DFT results

HISS predicts that a thin (100)-oriented layer of Ga2 Pt2 Zn1 (about 14 Å thick (on the ordered crystal's own axes)) has a density of states within about 0.2 eV of the Fermi level of 0.283 states/eV per atom.
rVV10 predicts that a neutral Te vacancy defect (site 2 of 8) in Mo1 Te8 Ti1 W2 [P3m1] (36-atom cell, from the pure elements) has a formation energy of 2.1 eV.
HSE06 gives cotunnite PbCl₂ (001) (5.0 Å film) a mean distance to the nearest neighbour of 2.679 Å, a distance between the film's outermost nuclei of 3.967 Å and a shortest distance between two atoms of 2.560 Å.
SevenNet-0 (machine-learned potential) predicts that V7Rh [I4/mmm] (remark: without LO-TO splitting) has a highest zone-center phonon of 222 cm-1.